DFT results

GeSi4C5 [I-4m2, #119], uniaxial strain ∥ [110]: -1.2% / PET-OMat-S+D3(BJ) (machine-learned potential) / energy relative to the unstrained cell 1.387 meV/atom / uniaxial stress, positive in tension -3.564 GPa